When a B–O defect pair (BSi–ON) in β-Si3N4 in P63/m (on the N site with 3 Si neighbours at a mean 1.73 Å, net spin 0 μB at charge 0 and 1 μB at charge -1) is calculated with r2SCAN (remark: one charge is never the lowest (negative U); from an extrapolated curve; such values missed their lab check), the relaxation energy in charge state -1, from the equilibrium geometry of charge state 0 is 0.76 eV and the Huang–Rhys factor S for relaxation in charge state -1 from the geometry of charge state 0 is 10.
When an In atom (with a share of the trapped electrons; neighbours O at 2.13, 2.16, 2.22 and 2.23 Å; nearest metal Ga at 2.68 Å; 1.6 Å from the defect) at an O vacancy (charge 0; the missing O was bonded to 2 In and 1 Ga; nearest metals In at 1.6 Å, Ga at 1.6 Å, In at 2.3 Å, In at 3.2 Å and Ga at 3.5 Å) in amorphous indium-gallium oxide (3:1 In:Ga) is calculated with HSE06 ΔSCF on r²SCAN geometries (remark: not checked against measurements; a learned potential made the glass), the ΔEB(In 3d) with respect to the pristine-film In average is 0.15 eV.
When a surface O atom (bonded to Si, and to Sn of the adsorbate; 0.4 Å below the adsorbate-free surface's top heavy atom) beside the adsorbed product of the step O-H* + Sn(tBu)(NMe2)3 → O-Sn(tBu)(NMe2)2* + HNMe2 on SiO2(101) (α-cristobalite, single SiOH: 4.9 nm⁻²) (coverage 0.61 per nm²) is calculated with r²SCAN+rVV10 (remark: the product may have lower forms), the d_O-Si is 1.60 Å and the distance from surface O to the bonded Sn atom of the adsorbate is 1.97 Å.
We ran BEEF-vdW on rev-vdW-DF2 geometries on an ordered monolayer of the carboxylic acid C7H6O2 (R-COOH → RCOO* + ½ H2, R = phenyl) on bare CoSi2(111), ending in a Si-Co-Si trilayer (3.28 molecules per nm², 2 per cell) (remark: this kind of calculation missed its lab check; such changes were mostly too negative) and found that its work function difference (coated minus uncoated) is -2.29 eV.
We ran rev-vdW-DF2 on Al(dmap)(CH3) adsorbed on Al/Cu-terminated θ-CuAl2(101) (dmap: 1-dimethylamino-2-propoxide) and found that its adsorbate C–O bond length is 1.45 Å, its adsorbate Al–N bond length is 2.10 Å and its maximum C–N bond distance in the adsorbate is 1.49 Å.
When an ordered monolayer of the phosphonic acid C10H6F17O3P (R-PO(OH)2 → RPO3H* + ½ H2, R = 1H,1H,2H,2H-perfluorodecyl) on pristine (0001) facet of Ru (2.65 molecules per nm², 1 per cell) is calculated with optB88-vdW on rev-vdW-DF2 geometries (remark: not checked against measurements), the monolayer formation energy per molecule from the uncoated substrate and the vapor (negative values favorable) is -2.95 eV.
We ran r²SCAN-D4/SMD//B3LYP-D4 on the aqueous cleavage of the Ge-Ge bond of Ge(GeH3)(OH)2-GeH3 (a cluster model of germanium) by OH⁻ (2 further explicit waters, etchant at 1 mol/L, associative path) (remark: this method missed its lab check) and found that its free energy of the pre-reaction complex with respect to the isolated reactants at 25 °C is -9.1 kJ mol⁻¹, its Gibbs free energy change at 25 °C from the separated reactants to transition state 1 (Ge-O bond-forming step) is 24.0 kJ mol⁻¹, its ΔG of the first intermediate (adduct) vs. separated reactants at 25 °C is 15.3 kJ mol⁻¹, its ΔG(TS2, Ge–Ge cleavage) vs. separated reactants at 25 °C is 40.8 kJ mol⁻¹, its Gibbs free energy change at 25 °C from the separated reactants to the second intermediate, with the bond broken and a new group bonded to the central atom is 37.0 kJ mol⁻¹ and its Gibbs free energy change at 25 °C from the isolated reactants to the third transition state (transfer of hydrogen) is 42.7 kJ mol⁻¹.
We ran PBEsol on rescaled r²SCAN geometries on an unsupported (101) film with a thickness of 1.27 nm, made of Os2Al3 in I4/mmm (21 atomic layers, both faces Al-terminated and cut 0.59 Å above the next Al layer, 300 K, current along [1-1-1]) (remark: not checked against measurements; functionals differ widely on its moments) and found that its ballistic conductance per unit width for a Fermi level shift of -0.2 eV is 4.44 G₀/nm, its ballistic conductance per unit width for a Fermi level shift of -0.1 eV is 5.16 G₀/nm, its ballistic conductance per unit width for a Fermi level shift of +0.1 eV is 3.79 G₀/nm and its ballistic conductance per unit width for a Fermi level shift of +0.2 eV is 3.24 G₀/nm.
When an In atom (bonded to 5 O; 3.86 Å from the defect) at an O vacancy holding two H (charge +2; as one H on metal and a hydroxyl; the missing O was bonded to 3 In; nearest metals In at 2.0 Å, In at 2.3 Å, In at 2.7 Å, Zn at 2.8 Å and In at 3.5 Å) in amorphous indium-zinc oxide (5:1 In:Zn) is calculated with LAK on r²SCAN geometries (remark: such values missed their lab check, which had only other elements; a learned potential made the glass), the C_Q(¹¹⁵In) is 124 MHz.
When the reaction Rh(hfac)(CO)2* → Rh(CO)2* + hfac* on Rh(211) precovered with 11.2 B per nm² (1.78 nm² cell, hfac: hexafluoroacetylacetonate) is calculated with RPBE//rev-vdW-DF2 (remark: the surface itself rearranges; DFT didn't follow the whole path), the forward activation barrier from the adsorbed reactant is 0.55 eV and the transition-state energy relative to the gas-phase reactant is 0.01 eV.
When the gas-phase dissociative ionization e⁻ + NbCl4(NEtMe) → NbCl4 + NEtMe⁺ (rearranged) + 2 e⁻ is calculated with B2GP-PLYP-D3(BJ)//ωB97X-D3(BJ) (remark: not checked against measurements), the thermochemical threshold Eth(0 K) is 7.94 eV.
We ran HSE06 on interstitial H near the interface of Al2O3 on Al0.25Ga0.75N(0001) (5.0 Å into the Al0.25Ga0.75N from interface 2, the N face, (000-1), of Al0.25Ga0.75N against Al2O3, bonded to 1 N at charge +1, bonded to 1 Al + 2 Ga at charge -1) (remark: one site in one model; a metastable level; this method missed its lab check) and found that its thermodynamic charge-state transition energy (0/-1) from the valence band top of Al0.25Ga0.75N is 2.07 eV, its energy from the 0/-1 defect transition level up to the Al0.25Ga0.75N CBM is 1.64 eV, its Fermi level above the amorphous Al2O3 VBM at which charge states 0 and -1 have equal formation energy is 3.12 eV and its depth of the (0/-1) defect level below the conduction band edge of amorphous Al2O3 is 2.32 eV.
We ran HSE06 on r²SCAN+rVV10 geometries on Ba-W co-doped m-ZrO2 (P21/c), 3.12 cat% Ba and 3.12 cat% W (stress-free, one quasi-random Zr30BaWO64 cell) (remark: not checked against measurements) and found that its theoretical energy gap (counting any defect levels) is 3.54 eV.
We ran r²SCAN+rVV10 + harmonic transition-state theory on rescaled r²SCAN geometries and vibrations on Br migration by the interstitial mechanism in W in Pm-3n (under 1 bar of Br2, as if the solution stayed dilute and no compound formed) (remark: not checked against measurements; the small cell strains the saddle, raising its energy) and found that its log₁₀ of the permeability Φ (atoms m⁻¹ s⁻¹) at 100 °C is -116.3, its log₁₀ of the permeability Φ (atoms m⁻¹ s⁻¹) at 400 °C is -56.8 and its log₁₀ of the permeability Φ (atoms m⁻¹ s⁻¹) at 800 °C is -29.1.
When the rupture of the Si–Cl bond of the post-halogen-etch silicon model cluster Si(SiH3)3–Cl by HF(aq) (1 further explicit water, etchant at 1 mol/L, associative path) is calculated with PBE0-D3(BJ)/SMD//B3LYP-D4 (remark: this method missed its lab check; the change with temperature is unreliable), the log10(k_Eyring/s⁻¹) per bond at 80 °C with 1 mol/L etchant is 4.0.
When the reaction RuCl2(CO)3* → RuCl(CO)3* + Cl* on Ru/Si-terminated CsCl-type RuSi(110) precovered with 16.5 Ru per nm² (0.97 nm² cell) is calculated with harmonic transition-state theory on r²SCAN+rVV10//rev-vdW-DF2 (remark: the same calculation in rev-vdW-DF2 missed its lab check on clean surfaces' barriers; the program warned about an electronic state; no saddle, as the path falls straight to the products; may be too fast, as any rise to the separated fragments isn't counted; further bonds break past the saddle), the log10 of the reactive sticking probability at 300 °C is 0.0.